First-principles data

intermediate in the gas-phase ligand metathesis NiCl$_2$ + In(CH$_3$)$_3$ → Ni(CH$_3$)Cl + In(CH$_3$)$_2$Cl, triplet, both the breaking and the forming bonds present by PW6B95-D3(BJ)//ωB97X-D3(BJ) (remark: not checked against measurements) -> enthalpy relative to the separated reactants at 298 K -110.0 kJ mol⁻¹
bare hexagonal La2O3(0001), O atom (bonded to H and C, and to La of the surface; donating an H bond to O) of intact adsorbed MeOH, coverage 0.83 per nm² by PBEsol ΔSCF on r²SCAN+rVV10 geometries (remark: its lab check passed, but had no case like this; at best metastable, as a reacted form is lower; a little less sure, as it converged slowly) -> O 1s core-level binding energy (CLBE, from the surface's pre-adsorption vacuum level, aligned to one measured peak) 537.10 eV
Zn$_2$SnO$_4$ (P$_{4122}$) with 1.56% of the O atoms replaced by F (7.7×10²⁰ cm⁻³), neutral charge state, periodic dopant images, 3 Zn and 1 Sn nearest neighbours, cell held at the pristine r2SCAN lattice, site symmetry 1, SOC neglected by DFT-r2SCAN (remark: the same calculation in HSE06 missed its lab check; another form is close in energy, and other methods may prefer it) -> optical effective mass along the c axis (undoped host, rigid bands, same electron concentration) 0.403 m_e, m*$_{opt}$ ⊥ c (undoped host, rigid bands, same n) 0.397 m_e
monoclinic ZrO2 (space group P21/c), Ga on Zr's site next to N on O's site, charge +2, on the O site with 3 Zr at 2.05 to 2.16 Å, atom: N with 2 O at 1.42 to 1.46 Å, 1 Ga at 1.91 Å and 1 Zr at 2.43 Å, part of the defect by PBEsol ΔSCF on r²SCAN geometries (remark: such values missed their lab check) -> N 1s core-level shift with respect to N_O in the -1 charge state 5.87 eV
amorphous HfO$_2$ with 6.7 F atoms/nm², surface Hf atom (bonded to 3 O and 3 F, and to O of the adsorbate; 2.7 Å below the adsorbate-free surface's top heavy atom) beside intact adsorbed H2O, surface coverage 0.84 nm⁻² by HSE06 ΔSCF on r²SCAN+rVV10 geometries (remark: its lab check passed, but had no case like this; one small patch, and a learned potential made the glass; the surface is metastable, as it has a lower form; a bond of the surface opens; less sure for a transition metal in a compound) -> Hf 4f7/2 BE shift from the substrate signal 0.75 eV
gas-phase ligand exchange between ReCl$_5$ and SiH(CH$_3$)$_3$ to form ReHCl$_4$ and SiCl(CH$_3$)$_3$ by transition-state theory with Eckart tunneling on ωB97M-V//ωB97X-D3(BJ) (remark: not checked against measurements; strong spin-orbit coupling is left out) -> log10 per-collision reaction probability (HPL, 100 °C) -6.4, log10 per-collision reaction probability (HPL, 200 °C) -6.2, log10 per-collision reaction probability (HPL, 300 °C) -6.1, log10 per-collision reaction probability (HPL, 400 °C) -6.0
regular Si-O bond near the interface of SiO$_2$-covered Ge(001), 1.8 Å into the amorphous SiO2 from interface 1, total charge 0, reaction: Si-O + H2 → Si-H + H-O by HISS (remark: one path at one site in one model; may include a change elsewhere in the stack; not checked against measurements) -> forward reaction barrier 2.52 eV, reverse activation energy 1.42 eV, energy of reaction (final minus initial state) 1.10 eV
interstitial Si near the interface of Si4O5N2 on Si(001), 4.4 Å into the amorphous Si4O5N2 from interface 1, bonded to 1 N + 1 O at charge +2, bonded to 1 H + 1 N + 1 O + 1 Si at charge 0, Fermi level at the VBM of Si, against Si by DFT-r2SCAN (remark: one site in one model; the defect moves or rebonds away from this site; not checked against measurements) -> ΔE$_f$, charge state 0 1.17 eV
amorphous oxide of In and Ga in the atomic ratio 1:1, O atom (neighbours Ga at 1.90 Å (which has 4 O), Ga at 1.93 Å (4 O), Ga at 1.98 Å (5 O); 2.38 Å from the defect) at an O vacancy (charge 0; the missing O was bonded to 3 Ga; nearest metals Ga at 1.5 Å, Ga at 1.6 Å, Ga at 2.4 Å, In at 3.4 Å and Ga at 3.4 Å) by LAK on r²SCAN geometries (remark: such values missed their lab check; a learned potential made the glass) -> ¹⁷O quadrupolar coupling constant C_Q 4.66 MHz, asymmetry parameter η of the electric field gradient tensor 0.47
amorphous oxide of Ga and Zn in the atomic ratio 5:1, Ga atom (bonded to 4 O; 2.46 Å from the defect) at interstitial H (charge +1; as a hydroxyl; nearest metals Ga at 2.4 Å, Ga at 2.5 Å, Ga at 2.5 Å, Zn at 3.0 Å and Ga at 3.1 Å) by DFT-r2SCAN (remark: such values missed their lab check; a learned potential made the glass) -> ⁷¹Ga quadrupolar coupling constant C_Q 13.5 MHz, asymmetry parameter η of the electric field gradient tensor 0.37
solid Fe(C14H14O2) (C14H14O2 has SMILES c1cc2[c-](c1)COCc1ccc[c-]1COC2), molecular crystal, space group P21/c, 8 formula units per primitive cell by rev-vdW-DF2 -> calculated density 1.706 g/cm3, length of the unique-axis lattice vector 11.841 Å
Ca/Si co-substituted AlN in the layered hexagonal phase, kept flat, with cation-site fractions of 16.7% and 16.7%, respectively, +3% biaxial strain relative to the wurtzite phase's (0001) plane, one Al$_{32}$Ca$_8$Si$_8$N$_{48}$ SQS cell by r²SCAN+rVV10 -> Al effective coordination number 3.9, average bond length l$_{av}$ of Al 1.901 Å, Ca effective coordination number 4.7, average bond length l$_{av}$ of Ca 2.208 Å, Si effective coordination number 3.6, average bond length l$_{av}$ of Si 1.769 Å
bare RuAl(110), ordered monolayer of the alcohol C12H26O (R-OH → RO* + ½ H2, R = dodecyl), 3.99 molecules per nm², 1 per cell by r²SCAN+rVV10 on rev-vdW-DF2 geometries (remark: not checked against measurements; r2SCAN+rVV10's magnetism here may be an artefact) -> reaction energy per molecule relative to the uncoated surface and gas-phase molecules (negative = favorable) -2.07 eV, work function of the unfunctionalized surface 4.80 eV
C (space group Fd-3m), Pd on C's site, charge -2, spin 1, about C3v symmetry, nucleus: C with 4 C at 1.49 to 1.57 Å, 2.56 Å from the atom with the most spin, mean of 6 alike by DFT-HSE06 -> A$_{iso}$(¹³C) -6.15 MHz, dipolar part of the ¹³C hyperfine interaction, (A∥ − A$_{iso}$)/2 -0.42 MHz, Voronoi spin population of the atom 0.009 electrons, s-projected spin magnetization within the atom's PAW sphere -0.002 electrons, integrated p spin density inside the atomic PAW sphere -0.010 electrons
MgO (space group Fm-3m, cubic), pair made of Ti incorporated on the Mg sublattice and N incorporated on the O sublattice, charge 0, spin 1/2, about C4v symmetry, nucleus: N with 1 Ti at 1.89 Å and 5 Mg at 2.12 to 2.16 Å, part of the defect, 1.89 Å from the atom with the most spin by r²SCAN on HSE06 geometries (remark: in a test radical the isotropic part was over 25% off the all-electron value) -> isotropic part of the nitrogen-14 hyperfine tensor -4.66 MHz, axial part b of the ¹⁴N hyperfine interaction (A∥ = a$_{iso}$ + 2b) 0.59 MHz
IrAl (space group Pm-3m, cubic), Ni diffusing by the vacancy mechanism, substituting for Al, as a complex with a vacant Al site by PBEsol on r²SCAN geometries (remark: not checked against measurements; may not be converged with the cell's size) -> vacancy–solute binding energy, positive for attraction -0.27 eV
hydroxylated α-Al2O3(0001), with 15.3 bridging OH per nm², band of the Al-O stretch of OH bonded to two Al and Zn (one mode per cell) at the reacting site after the step O-SiMe3* + ZnEt2 → O-ZnEt* + SiMe3Et (earlier: SiMe3(NMe2) binds at O-H and loses NMe2 as HNMe2), 1.4 nm² cell by rev-vdW-DF2 (remark: such values missed their lab check in r2SCAN+rVV10; the product may have lower forms; less sure, as it couples to atoms that were held) -> band position (harmonic approximation) 656 cm-1
h-BN (space group P6$_3$/mmc, hexagonal), pair made of a B vacancy defect and O incorporated on the N sublattice, at the measured lattice, charge 0, spin 1, about C2v symmetry, nucleus: B with 3 N at 1.44 to 1.45 Å, 3.7 Å from the atom with the most spin, mean of 2 alike, the lower in isotropic coupling's size of 2 such by DD-PBE0 on HSE06 geometries -> isotropic ¹¹B hyperfine coupling constant 4.56 MHz, ¹¹B anisotropic hyperfine constant b (A∥ = a + 2b) 0.75 MHz, nuclear quadrupole coupling constant of ¹¹B 3.72 MHz, Voronoi spin population of the atom 0.007 electrons
hafnon (HfSiO$_4$), pair made of antisite Si on the Hf sublattice and Al incorporated on the Si sublattice, charge 0, spin 1/2, about C1 symmetry, nucleus: Al with 4 O at 1.73 to 1.87 Å, part of the defect, 1.87 Å from the atom with the most spin by DD-PBE0 on HSE06 geometries (remark: a lower, rearranged state exists; the isotropic part lacks core polarization) -> isotropic ²⁷Al HFCC -12.6 MHz, b(²⁷Al) = (A$_∥$ − A$_{iso}$)/2 0.82 MHz
HfZrO$_4$ (space group Pc, monoclinic), Al incorporated on the Zr sublattice, spin magnetic moments of 1 and 0 μB in charge states 0 and -1, respectively by DD-r²SCAN (remark: the same atoms are lower as another defect; such values missed their lab check) -> Franck–Condon energy E$_{FC}$ in final charge state 0, from the ground-state geometry of initial charge state -1 1.37 eV, Huang-Rhys parameter for charge state 0, from the relaxed geometry of charge state -1 40, effective phonon frequency ħΩ for charge state 0 in the 0/-1 configuration coordinate diagram 30 meV, Franck–Condon energy E$_{FC}$ in final charge state -1, from the ground-state geometry of initial charge state 0 1.55 eV, Huang-Rhys parameter for charge state -1, from the relaxed geometry of charge state 0 41, effective phonon frequency ħΩ for charge state -1 in the 0/-1 configuration coordinate diagram 34 meV
B-Nb$_2$O$_5$, Se incorporated on the O sublattice, 2-coordinate 8f site with Nb neighbors at d$_{mean}$ = 1.94 Å, in the growth limit that most favors the defect, μ_Se = -0.12 eV and μ_O = -2.93 eV taking the pure elements as zero by r²SCAN with HSE06 band edges (remark: not checked against measurements) -> energy of formation for net charge +5 with the electron chemical potential at the VBM -10.55 eV, energy of formation for net charge +4 with the electron chemical potential at the VBM -8.20 eV, energy of formation for net charge +3 with the electron chemical potential at the VBM -5.05 eV, energy of formation for net charge +2 with the electron chemical potential at the VBM -3.01 eV, energy of formation for net charge +1 with the electron chemical potential at the VBM -0.10 eV, energy of formation for net charge 0 with the electron chemical potential at the VBM 2.41 eV
reaction Mo(CH2CHCH2)Cp(CO)2* → Mo(CH2CCH2)Cp(CO)2* + H* on Mo(321) precovered with 1.8 CH2CHCH2 per nm², slab cell with a surface area of 1.67 nm² by RPBE//rev-vdW-DF2 (remark: the layer rearranges into a higher form than its reference, and a lower one may exist; an adsorbate's ring lies on the surface, and has nearly left its metal; the search may have missed a lower arrangement of the layer) -> E$_a$ from the adsorbed reactant 1.04 eV
hafnium interstitial in amorphous InGaZnO$_4$, charge state +4, averaged over the lowest-energy site in each cell by DFT-r2SCAN (remark: a learned potential made the glass) -> net atomic charge of Hf from Bader analysis 2.73 e, total spin magnetic moment 0.0 μB
antipolar orthorhombic (Pbca) HfO2 with Ba on 6.25% of the cation sites and compensating vacancies on 3.12% of the O sites, clamped to the polar phase's (111) plane at -2% biaxial strain, in its own lowest orientation, one quasi-random Hf30Ba2O62 cell by DFT (LDA) (remark: not checked against measurements) -> relative energy with respect to the ferroelectric Pca2_1 film -37.8 meV per formula unit
amorphous oxide of Ga and Zn in the atomic ratio 2:1, O atom (neighbours Ga at 1.87 Å (which has 5 O), Ga at 1.92 Å (3 O), Zn at 1.93 Å (4 O); 3.07 Å from the defect) at an O vacancy (charge 0; the missing O was bonded to 3 Ga; nearest metals Ga at 1.6 Å, Ga at 1.7 Å, Ga at 2.4 Å, Ga at 2.8 Å and Zn at 3.1 Å), convolved with a 1 eV broadening function, energies calibrated on the observed peak of ZnO by LAK with a full core hole on r²SCAN geometries (remark: not checked against measurements; a learned potential made the glass; includes a lasting rearrangement of the glass) -> O K-edge absorption cross section at the 1st of 3 peaks 0.83 Mb, cross section at the 2nd of 3 maxima in the O K-edge NEXAFS 0.99 Mb, photoabsorption cross-section σ at the 3rd of 3 O K-edge peaks 0.57 Mb
amorphous 5:1:6 indium-gallium-zinc oxide, O atom (bonded to 3 In and 1 Ga; 3.90 Å from the defect) at an O vacancy with one H 2.4 Å away (charge -1; as H on metal; the missing O was bonded to 1 In and 2 Zn; the metals nearest to the vacant site are Zn at 1.5 Å, Zn at 1.6 Å, In at 2.4 Å, Zn at 2.8 Å and Zn at 2.9 Å) by HSE06 on r²SCAN geometries (remark: such values missed their lab check; a learned potential made the glass; it may ionize in a larger cell; metals trap two of the electrons, and in HSE06 such forms are almost never as stable as charge +1; the sign means little, as η is near 1) -> ¹⁷O quadrupolar coupling constant C_Q 2.31 MHz
amorphous 3:1:2 indium-gallium-zinc oxide, O atom (bonded to 3 In and 1 Zn; 3.29 Å from the defect) at two interstitial H from a split H2 (charge 0; as one H on metal and a hydroxyl; the metals nearest to either H are Zn at 1.6 Å, Zn at 1.9 Å, Ga at 2.3 Å, Zn at 2.5 Å and In at 2.7 Å) by HSE06 on r²SCAN geometries (remark: such values missed their lab check; a learned potential made the glass; includes a lasting rearrangement of the glass) -> ¹⁷O quadrupolar coupling constant C_Q -1.38 MHz
(Si, C)-codoped zb-Al$_{0.67}$Sc$_{0.33}$N (Si on 2.08% of cation sites, C on 2.08% of anion sites), unstressed, disorder represented by a single Al$_{31}$Sc$_{16}$SiCN$_{47}$ quasirandom cell by HSE06 on r²SCAN+rVV10 geometries (remark: not checked against measurements) -> relative energy with respect to the wurtzite phase 103.3 meV per formula unit
rutile GeO$_2$ (space group P4$_2$/mnm, tetragonal), Ag incorporated on the Ge sublattice, spin magnetic moments of 2 and 1 μB in charge states -1 and -2, respectively by HSE06 + one-dimensional multiphonon theory (remark: such values missed their lab check badly, and real capture can be far faster) -> electron trapping cross-section at 300 K, direct multiphonon mechanism, trap charge -1 before capture 2.1e-16 cm², electron trapping cross-section at 150 K, direct multiphonon mechanism, trap charge -1 before capture 1e-16 cm², electron trapping cross-section at 450 K, direct multiphonon mechanism, trap charge -1 before capture 2.7e-16 cm², electron trapping coefficient at 300 K via direct multiphonon emission, trap charge state -1 prior to capture 4.8e-09 cm³/s, activation energy of the electron capture cross-section near 300 K, charge state -1 0.02 eV
amorphous In-Ga oxide (In:Ga = 1:2), Ga atom (neighbours O at 1.83, 1.96, 2.05 and 2.07 Å; H at 1.68 Å; nearest metal Ga at 2.94 Å; 1.68 Å from the defect) at an O vacancy holding two H (charge 0; as two H on metals; the missing O was bonded to 1 In and 2 Ga; nearest metals Ga at 2.0 Å, Ga at 2.2 Å, In at 2.3 Å, Ga at 2.8 Å and Ga at 3.5 Å) by LAK on r²SCAN geometries (remark: such values missed their lab check; a learned potential made the glass) -> ⁷¹Ga quadrupolar coupling constant C_Q 25.4 MHz, asymmetry parameter η of the electric field gradient tensor 0.57
hydrogen interstitial defect in a-In-W-O, In/W = 14/1, average of all samples by r²SCAN + transition-state theory (remark: a learned potential made the glass; the activation energy is too high, to judge by measurements on In-Ga-Zn oxides) -> log D (base 10, D in cm²/s) for the +1 charge state at 100 °C -18.2, log D (base 10, D in cm²/s) for the +1 charge state at 200 °C -14.8, log D (base 10, D in cm²/s) for the +1 charge state at 300 °C -12.5, log D (base 10, D in cm²/s) for the +1 charge state at 400 °C -10.9
interstitial boron just below the Si/Ti-terminated (210) surface of TiSi, axes b < c < a, 1.0 B atoms/nm², most stable site up to 2.15 Å deep by rev-vdW-DF2 (remark: run without spin, though it may be magnetic; a host atom moved far off its site) -> maximum host-atom displacement 1.44 Å, host-lattice strain energy 1.77 eV